DFT results

monoclinic MgSr₈Ba₂ (space group C2/m, no. 12) by r2SCAN => mean Bader atomic volume of barium 47.7 Å^3, mean Bader atomic volume of strontium 53.6 Å^3, mean Bader atomic volume of magnesium 73.8 Å^3
tetragonal CdNaFrSe₂ (space group I4̄m2, no. 119) by r2SCAN+rVV10 => mean Bader atomic volume of francium 43.0 Å^3, mean Bader atomic volume of sodium 8.8 Å^3, mean Bader atomic volume of cadmium 23.1 Å^3, mean Bader atomic volume of selenium 39.3 Å^3
rhombohedral Pa₂O₄Se (space group R3̄m, no. 166) by r2SCAN => mean Bader atomic volume of protactinium 15.5 Å^3, mean Bader atomic volume of oxygen 10.5 Å^3, mean Bader atomic volume of selenium 27.1 Å^3
monoclinic Bi₂AuPd₄ (space group C2/m, no. 12) by r2SCAN => mean Bader atomic volume of palladium 17.1 Å^3, mean Bader atomic volume of gold 21.2 Å^3, mean Bader atomic volume of bismuth 21.3 Å^3
tysonite-type BiF₃ by r2SCAN => mean Bader atomic volume of bismuth 15.3 Å^3, mean Bader atomic volume of fluorine 12.0 Å^3
hexagonal Cu₃Mg₂Ca (space group P6₃/mmc, no. 194) by r2SCAN => mean Bader atomic volume of calcium 13.8 Å^3, mean Bader atomic volume of magnesium 7.4 Å^3, mean Bader atomic volume of copper 26.4 Å^3
tetragonal Bi₅AuSr₈ (space group I4̄, no. 82) by r2SCAN+rVV10 => mean Bader atomic volume of strontium 22.1 Å^3, mean Bader atomic volume of gold 46.7 Å^3, mean Bader atomic volume of bismuth 56.8 Å^3
Sc2Zn3In3 (space group Pmmm) by r2SCAN => mean Bader atomic volume of scandium 12.2 Å^3, mean Bader atomic volume of zinc 19.2 Å^3, mean Bader atomic volume of indium 24.2 Å^3
Cs2TlMgCl5 (space group Immm) by r2SCAN+rVV10 => mean Bader atomic volume of cesium 37.3 Å^3, mean Bader atomic volume of thallium 34.3 Å^3, mean Bader atomic volume of magnesium 5.4 Å^3, mean Bader atomic volume of chlorine 31.9 Å^3
AcHS (space group P63/mmc) by r2SCAN => mean Bader atomic volume of actinium 23.3 Å^3, mean Bader atomic volume of hydrogen 9.2 Å^3, mean Bader atomic volume of sulfur 28.6 Å^3
monoclinic Pu₂URb₃S₆ (space group C2/m, no. 12) by r2SCAN+rVV10 => mean Bader atomic volume of rubidium 27.7 Å^3, mean Bader atomic volume of uranium 21.3 Å^3, mean Bader atomic volume of plutonium 21.2 Å^3, mean Bader atomic volume of sulfur 32.3 Å^3
tetragonal RuFeP (space group P4/nmm, no. 129) by r2SCAN => mean Bader atomic volume of iron 9.5 Å^3, mean Bader atomic volume of ruthenium 14.2 Å^3, mean Bader atomic volume of phosphorus 13.1 Å^3